Calculated properties

Crystal	Case	Method	Remark	Result
gaseous HfCl2(NEtMe)	name: dichloro(ethylmethylamido)hafnium	G0W0@ωB97X-D3(BJ)//ωB97X-D3(BJ)	not checked against measurements	E_B of occupied level 13 (numbered from the HOMO, degenerate levels grouped) 15.8 eV; E_B of occupied level 14 (numbered from the HOMO, degenerate levels grouped) 16.1 eV; E_B of occupied level 15 (numbered from the HOMO, degenerate levels grouped) 16.4 eV; E_B of occupied level 16 (numbered from the HOMO, degenerate levels grouped) 19.9 eV; E_B of occupied level 17 (numbered from the HOMO, degenerate levels grouped) 21.9 eV; E_B of occupied level 18 (numbered from the HOMO, degenerate levels grouped) 24.2 eV
gaseous W(C2H4)(CO)4	name: tetracarbonyl(ethylene)tungsten	G0W0@ωB97X-D3(BJ)//ωB97X-D3(BJ)	not checked against measurements	E_B of occupied level 13 (numbered from the HOMO, degenerate levels grouped) 16.3 eV; E_B of occupied level 14 (numbered from the HOMO, degenerate levels grouped) 16.6 eV; E_B of occupied level 15 (numbered from the HOMO, degenerate levels grouped) 18.3 eV; E_B of occupied level 16 (numbered from the HOMO, degenerate levels grouped) 18.7 eV; E_B of occupied level 17 (numbered from the HOMO, degenerate levels grouped) 19.1 eV; E_B of occupied level 18 (numbered from the HOMO, degenerate levels grouped) 20.1 eV
gaseous Si(OEt)2	name: diethoxosilicon	G0W0@ωB97X-D3(BJ)//ωB97X-D3(BJ)	-	E_B of occupied level 13 (numbered from the HOMO, degenerate levels grouped) 17.7 eV
gaseous Ir(EtCp)(CO)	name: carbonyl(ethylcyclopentadienyl)iridium	G0W0@ωB97X-D3(BJ)//ωB97X-D3(BJ)	not checked against measurements; a ground state's spin is unsure	E_B of occupied level 13 (numbered from the HOMO, degenerate levels grouped) 13.6 eV; E_B of occupied level 14 (numbered from the HOMO, degenerate levels grouped) 14.0 eV; E_B of occupied level 15 (numbered from the HOMO, degenerate levels grouped) 14.3 eV; E_B of occupied level 16 (numbered from the HOMO, degenerate levels grouped) 14.9 eV; E_B of occupied level 17 (numbered from the HOMO, degenerate levels grouped) 14.9 eV; E_B of occupied level 18 (numbered from the HOMO, degenerate levels grouped) 15.6 eV